Simulation summary

compound, system, theory, remark, Zn 2p core-level shift (CLS) from the mean Zn binding energy in the pristine film [eV]
In-Zn-O in the amorphous phase (In:Zn at. ratio 1:5), "Zn atom (neighbours O at 1.97, 1.98 and 2.01 Å; H at 1.64 Å; nearest metal Zn at 2.93 Å; 1.64 Å from the defect) at an O vacancy holding one H (charge -1; as H on metal; the missing O was bonded to 2 In and 2 Zn; nearest metals Zn at 1.8 Å, Zn at 2.0 Å, In at 2.3 Å, In at 2.7 Å and Zn at 3.4 Å)", LAK ΔSCF on r2SCAN geometries, "not checked against measurements; a learned potential made the glass; it may ionize in a larger cell; metals trap two of the electrons, and in HSE06 such forms are almost never as stable as charge +1; without the cell's charged background, about 0.2 eV higher per unit of positive charge", 0.05
In-Zn-O in the amorphous phase (In:Zn at. ratio 1:2), "Zn atom (neighbours O at 1.98, 2.00 and 2.02 Å; H at 1.62 Å; nearest metal Zn at 2.80 Å; 1.62 Å from the defect) at an O vacancy holding two H (charge 0; as two H on metals; the missing O was bonded to 1 In and 3 Zn; nearest metals Zn at 1.8 Å, In at 1.8 Å, Zn at 2.2 Å, Zn at 2.7 Å and In at 3.2 Å)", HSE06 ΔSCF on r2SCAN geometries, not checked against measurements; a learned potential made the glass, 0.10
Ga-Zn-O in the amorphous phase (Ga:Zn at. ratio 1:2), "Zn atom (with a share of the trapped electrons; neighbours O at 2.03, 2.16 and 2.42 Å; nearest metal Zn at 2.44 Å; 2.08 Å from the defect) at an O vacancy holding one H (charge -1; as H on metal; the missing O was bonded to 1 Ga and 3 Zn; nearest metals Ga at 1.8 Å, Zn at 2.1 Å, Zn at 2.2 Å, Zn at 2.8 Å and Zn at 3.2 Å)", r2SCAN ΔSCF, "not checked against measurements; a learned potential made the glass; metals trap two of the electrons, and in HSE06 such forms are almost never as stable as charge +1; without the cell's charged background, about 0.2 eV higher per unit of positive charge", 0.50